First-principles data

compound	method	remark	standard deviation of the (+2/0) charge transition level across sites at the top of the valence band [eV]	SD of ε(+2/0) − E_VBM over sites at the valence band top [eV]
peroxide defect formed by hole self-trapping (charge state +2) in a-InGaZnO₄	DD-PBE0	a learned potential made the glass; not checked against measurements, and a related check on crystals missed	0.17	0.17